Simulation summary

We ran DFT (PBEsol) on Pb2ZrSnO6 (P4mm, no. 99) (-3.6% uniaxial strain along [001], other dimensions held) and found that its average nearest-neighbor distance ⟨dNN⟩ is 2.123 angstrom, its shortest Zr nearest-neighbour distance is 1.961 angstrom and its maximum first-shell Zr–neighbour separation r_max is 2.076 angstrom.

When CdS (F-43m, no. 216) (on the lattice of CdSe) is calculated with DFT (PBE), the average nearest-neighbor distance ⟨dNN⟩ is 2.686 angstrom and the average nearest-neighbor distance at the 4-coordinate S site is 2.686 angstrom.

When a sheet of ReTe2 is calculated with DFT (PBEsol), the average nearest-neighbor distance ⟨dNN⟩ is 2.670 angstrom, the out-of-plane distance between the outermost atoms is 3.283 angstrom, the cell parameter a is 3.647 angstrom and the average nearest-neighbor distance at the 6-coordinate Re site is 2.670 angstrom.

We ran DFT (PBE) on CuAuSn (I4/mmm, no. 139) (-4.5% biaxial strain in the (110) plane, other dimensions held) and found that its average nearest-neighbor distance ⟨dNN⟩ is 2.629 angstrom, its shortest Cu nearest-neighbour distance is 2.613 angstrom and its maximum first-shell Cu–neighbour separation r_max is 2.948 angstrom.

We ran DFT (PBEsol) on WB4 (Immm) (on the lattice of CrB4) and found that its average nearest-neighbor distance ⟨dNN⟩ is 1.761 angstrom and its average nearest-neighbor distance at the 12-coordinate W site is 2.166 angstrom.

When ordered Ta0.25Nb0.75O2 (Cmmm, no. 65) (+1.8% shear strain between [010] and [100]) is calculated with DFT (r2SCAN), the average nearest-neighbor distance ⟨dNN⟩ is 1.998 angstrom, the shortest Nb nearest-neighbour distance is 1.944 angstrom and the maximum first-shell Nb–neighbour separation r_max is 2.177 angstrom.

We ran DFT (PBEsol) on MnLi (Pm-3m, no. 221) (on the lattice of MnV) and found that its average nearest-neighbor distance ⟨dNN⟩ is 2.457 angstrom and its average nearest-neighbor distance at the 8-coordinate Li site is 2.457 angstrom.

We ran DFT (PBE) on Ti2RuIrO8 (Cmm2) (-3% uniaxial strain along [010], other dimensions held) and found that its average nearest-neighbor distance ⟨dNN⟩ is 1.930 angstrom, its shortest Ti nearest-neighbour distance is 1.908 angstrom and its maximum first-shell Ti–neighbour separation r_max is 2.054 angstrom.